Computed values

With PBEsol on HSE06 geometries, we obtain for H at an interstitial site complexed with Al replacing Mg ($\mathrm{H_{i}}$–$\mathrm{Al_{Mg}}$) in rocksalt MgO (charge +1, spin 1/2, about Cs symmetry, nucleus: O with 1 Al at 1.89 Å, 1 H at 1.98 Å and 5 Mg at 2.07 to 2.43 Å, 1.98 Å from the atom with the most spin) (remark: this charge is never the stable one) a Fermi contact hyperfine coupling a$_{iso}$ of ¹⁷O of -84.6 MHz, a ¹⁷O dipolar hyperfine coupling T (A∥ = a$_{iso}$ + 2T) of -16.5 MHz, a ¹⁷O quadrupolar coupling constant C$_Q$ of -1.40 MHz and a Voronoi spin population of the atom of 0.103 electrons.

Calculations on the reaction Pb* + F* + SiCl4(g) → PbCl* + SiFCl3(g) at a top Pb atom (originally bonded to 7 F) on PbF$_2$(111) in the β phase (lateral cell area of 1.35 nm²) with HSE06-D3(BJ)//r²SCAN+rVV10 (remark: not checked against measurements; may include a rearrangement of the surface) yield a ΔE of ligand uptake of -0.69 eV.

Calculations on In on Si's site near the interface of amorphous SiO2 on amorphous InGaZnO4 (5.5 Å into the amorphous SiO2 from interface 1, at a site bonded to 4 O) with HSE (remark: one site in one model) yield an integrated spin density in charge state +1 of 0.00 Bohr magnetons, a minimum bond length at the In atom (In–O bond), charge state +1 of 1.882 angstrom and an IAO charge on the indium atom (q = +1) of 1.45 e.

With rev-vdW-DF2//r²SCAN+rVV10, we obtain for the reaction O-H* + (O)2MoF4* → (O)3MoF3* + HF (later ligand exchange; following O-H* + MoF6 → O-MoF5* + HF and then O-H* + O-MoF5* → (O)2MoF4* + HF; the grafted Mo is bonded to two O and one OH of the surface) on hydroxylated α-Al$_2$O$_3$(0001) with 15.3 bridging OH/nm² (1.37 nm² slab cell) (remark: r2SCAN+rVV10 missed its lab check on barriers; the path ends above the lowest product, and the step's own rise may be far lower) an E$_a$,overall incl. desorption (largest energy increase from any state to a later one) of 0.86 eV.

With r²SCAN-D4/SMD//B3LYP-D4, we obtain for the breaking by HF$_2$⁻ in the presence of NH$_4$⁺, in water, of the Si-Si bond of an edge SiH$_2$-Si on a ten-atom silicon cage capped with H (a (100)-face cluster model of silicon) (1 M pre-complexed etchant, +3 explicit H2O, associative route) (remark: this method missed its lab check) a G(reactant complex) − G(separated reactants) at 25 °C of 26.6 kJ/mol, a G$_{rel}$ of the 1st TS (Si–F formation with 2-fold H transfer, 25 °C, separated reactants as reference) of 74.2 kJ/mol, a Gibbs free energy of the first intermediate (adduct) relative to the separated reactants at 25 °C of 61.0 kJ/mol, a second-intermediate free energy referenced to the free reactants (bond broken, entering group bonded to the centre, 25 °C) of 92.6 kJ/mol, a free energy of the H-transfer transition state TS3 relative to the isolated reactants at 25 °C of 97.6 kJ/mol and a ΔG of the product complex vs. separated reactants (25 °C) of -30.8 kJ/mol.

Calculations on a free-standing (001) slab of antipolar orthorhombic (Pbca) Hf$_{0.5}$Zr$_{0.5}$O$_2$ with 6 cation layers (Miller indices referred to a 10.0 × 5.2 × 5.1 Å cell, alternating Hf and Zr planes, 5 H$_2$O adsorbed per 53 Å² cell on each surface) with one-shot HSE06 on r²SCAN+rVV10 orbitals and geometries (remark: the same calculation in r2SCAN+rVV10 missed its lab check; the bare film is only metastable) yield an adsorption energy per H$_2$O relative to the bare film (negative if favorable) of -1.312 eV.

Calculations on a surface Hf atom (bonded to 6 O, and to O of the adsorbate; 1.1 Å below the adsorbate-free surface's top heavy atom) beside intact adsorbed MeOH on hydroxylated monoclinic HfO2(001), with 7.6 bridging OH per nm² (coverage 0.95 per nm²) with PBEsol ΔSCF on r²SCAN+rVV10 geometries (remark: its lab check passed, but had no case like this; its calibration, in a metal, may not carry over; less sure for a transition metal in a compound) yield a Hf 4f7/2 binding energy (referenced to the vacuum level of the adsorbate-free surface, calibrated to one measured line) of 21.06 eV.

With PBEsol on HSE06 geometries, we obtain for Sc replacing Ga complexed with Ca replacing Ga ($\mathrm{Sc_{Ga}}$–$\mathrm{Ca_{Ga}}$) in wurtzite GaN in P6$_3$mc (charge +1, spin 1, about Cs symmetry, nucleus: Ga with 4 N at 1.93 to 1.95 Å, 4.66 Å from the atom with the most spin, mean of 2 alike) a Voronoi spin population of the atom of 0.003 electrons.

With rev-vdW-DF2, we obtain for substitutional Mn on a Si site at the C54 TiSi$_2$(001)/bilayer graphene coincidence interface (coverage one atom per 0.59 nm², 1:4 matching of surface cells, rotation 0.1°, graphene strain -2.8% and -3.4%, lattice setting a ≤ b ≤ c) (remark: the same calculation in r2SCAN missed its lab check; an idealized interface, with no sites tried inside the graphene; the fracture surfaces are metastable) a Rice-Wang change in work of separation per solute atom, solute on the TiSi$_2$ fracture surface (negative if embrittling) of 0.21 eV.

With LAK on r²SCAN geometries, we obtain for a Ga atom (bonded to 4 O; 3.21 Å from the defect) at an O vacancy holding one H (charge -1; as H on metal; the missing O was bonded to 4 Zn; nearest metals Zn at 1.6 Å, Zn at 1.8 Å, Zn at 2.1 Å, Zn at 2.3 Å and Zn at 3.1 Å) in a-Ga-Zn-O (cation ratio Ga:Zn = 1:5) (remark: such values missed their lab check; a learned potential made the glass; it may ionize in a larger cell; metals trap two of the electrons, and in HSE06 such forms are almost never as stable as charge +1; the sign means little, as η is near 1) a ⁷¹Ga quadrupole coupling constant (C_Q) of 11.0 MHz.

Calculations on gaseous WMe (name: methyltungsten) with binary-encounter-Bethe (BEB) theory on G0W0 levels//ωB97X-D3(BJ) (remark: not checked against measurements) yield a maximum of the total ionization cross section σ$_{ion}$(E) for electron collisions of 11.3 Å² and an electron energy at the peak of the ionisation cross section of 59 eV.

Calculations on a free-standing (001) film of 6 cation layers cut from monoclinic (P21/c) HfO2 (2×1 cell, bare, doped with 1 Be for Hf and 1 O vacancy per 53 Å² cell, dopants in the middle layers) with PBEsol on r²SCAN+rVV10 geometries (remark: not checked against measurements; the doped film is only metastable) yield a ΔE$_{sol}$ per Be, B4 BeO → m-HfO$_2$ of 2.788 eV per Be and an absolute change on doping in the vacuum-level difference between the two faces of 0.89 eV.

With r²SCAN, we obtain for a Ga atom (bonded to 4 O; 3.88 Å from the defect) at interstitial H (charge -1; as a hydroxyl; nearest metals Ga at 2.5 Å, Ga at 2.6 Å, Ga at 2.9 Å, Ga at 3.2 Å and Ga at 3.2 Å) in amorphous Ga2O3 (remark: not checked against measurements; a learned potential made the glass; it may ionize in a larger cell; metals trap two of the electrons; without the cell's charged background, about 0.2 eV higher per unit of positive charge; with the core hole its sign may differ) an initial-state Ga 1s core-level binding energy shift relative to the Ga average in the defect-free film of -0.23 eV and an initial-state Ga 1s core-level binding energy shift relative to the same atom in the defect-free structure of -0.27 eV.

Calculations on V_O near the a-La$_2$O$_3$/a-HfO$_2$ interface (2.3 Å into the amorphous La2O3 from interface 1, total charge +1, reaction: H in the O vacancy → the vacancy + H on a nearby anion) with r²SCAN + harmonic transition-state theory (remark: one path at one site in one model; only H's modes are counted; no tunnelling; not checked against measurements) yield a k$_H$/k$_D$ for the forward reaction at 125 °C of 1.4, a k$_H$/k$_D$ for the forward reaction at 400 °C of 1.4, a hydrogen/deuterium rate ratio of the back reaction at 125 °C of 3.4 and a hydrogen/deuterium rate ratio of the back reaction at 400 °C of 2.1.

With HSE, we obtain for a •N≡Si2Ga dangling bond with an added F, near the interface of Si$_3$N$_4$ on polar-face GaN (GaN(0001)/a-Si$_3$N$_4$, Ga face, interface 1, distance 1.1 Å into a-Si$_3$N$_4$) (remark: one site in one model; this method missed its lab check) an A$_{iso}$(14N) of the atom with the highest spin population, q = +1 of 28.9 MHz.

Calculations on the recoil ejection of MoBr from the surface of Br-modified Mo(110) (4.8 Br nm⁻² added to the bare surface) (kick along the outward normal to the group MoBr as a whole with ligands that it shared with its neighbours, which has 10 Mo-Mo and 2 Br-Mo bonds to the surface and whose Mo lies 2.13 Å below the highest atom, 0.84 nm² cell at 0 K) with RPBE on r²SCAN geometries (remark: the same calculation in r2SCAN missed its lab check on differences between elements' cohesive energies) yield a frozen-fragment dissociation energy for loss of neutral MoBr of 7.61 eV.